DFT results

## Cu9(PO4)8 (space group P-1)
HSE06 results
calculated E_gap: 0.20 eV

## Pd2IrS2 (space group Ibam)
r2SCAN results
CIE 1976 lightness: 77
color coordinate a*: -2
CIELAB yellow-blue coordinate b*: 2
chroma C*: 3

## SrNi3Rh4O12 (space group Im-3)
r2SCAN+U results
imaginary part of the interband dielectric function at 0.5 eV: 24
imaginary part of the interband dielectric function at 0.75 eV: 8.3
imaginary part of the interband dielectric function at 1 eV: 6.5
imaginary part of the interband dielectric function at 1.25 eV: 2.3
imaginary part of the interband dielectric function at 1.5 eV: 2.3
imaginary part of the interband dielectric function at 2 eV: 6.3

## AgBSe2 (space group P-1)
r2SCAN+rVV10 results
mean atoms-in-molecules (AIM) basin volume for Ag: 22.4 Å³
mean atoms-in-molecules (AIM) basin volume for B: 8.2 Å³
mean atoms-in-molecules (AIM) basin volume for Se: 30.4 Å³